First-principles data

* isolated Cu adatom on Ru(0001) under 1.5% biaxial tensile strain: DFT-PBEsol (remark: not checked against measurements) lowest hopping diffusion barrier 0.139 eV
* lone Si adatom on TiN(111) with O filling all the sites that the next N layer would occupy: rev-vdW-DF2 (remark: the same calculation in r2SCAN+rVV10 missed its lab check on barriers; an idealized termination) lowest hopping diffusion barrier 0.221 eV